Computed values

MACE-MPA-0 (machine-learned potential) run on tetragonal MoZr3CN3 in P4/mmm, #123 finished: formation energy = -1.24 eV/atom
rev-vdW-DF2 run on trigonal Al2In2STe3 in P3m1, #156 finished: hole mass (harmonic mean over directions) = 0.174 m_e
DFT-r2SCAN run on triclinic CdZnZr4N in P-1, #2, constrained to the Zr4ZnCdO lattice finished: mean distance to the nearest neighbour = 2.356 Å, mean distance from the N site to its 6 nearest neighbours = 2.261 Å
rMS-RPBEl run on orthorhombic GaHgTiMg in Pmmm, #47 finished: volume = 18.0 Å³/atom
vdW-DF2 run on monoclinic AgKO2 in C2/m, #12 finished: bulk modulus = 42 GPa
DFT-r2SCAN run on TiIn2AlO6 in R3, -2% biaxial strain in the (0001) plane finished: strain normal to the (0001) plane = 2.051 %
DFT-r2SCAN run on trigonal Pb3Pt3Se5Te in P3m1, #156 finished: formation energy = -0.28 eV/atom
DFT-HSE06 run on Ge5Si4C in Imm2 (remark: doubtful: it includes the strain energy of another functional's geometry) finished: formation energy = 0.23 eV/atom